Formula, Space group, Functional, Remark, Heat of formation [eV atom⁻¹]
TiSiC₂, #25, rSCAN, doubtful: it includes the strain energy of another functional's geometry, 0.27
zinc germanium nitride, #46, PET-OMat-S (machine-learned potential), -, 0.18